DFT results

* Ag3Pd2Sr (space group P6/mmm), neutral missing Pd atom (V_Pd): r²SCAN total magnetic moment change ΔM upon vacancy formation 0.00 μB
* NaCuSe2 (space group P21/c): HSE06 theoretical Eg 1.21 eV
* ε-Bi2O3 (space group Pccn), interstitial Cu: r2SCAN, against HSE06's band edges donor transition level below the conduction band minimum 0.51 eV, acceptor ionization energy 2.76 eV, energy separation between the deepest defect level and the nearest band edge 1.48 eV
* In24S48SbSc7 (space group R3): r²SCAN EST(h⁺) 0.26 eV, self-trapped hole level depth 0.62 eV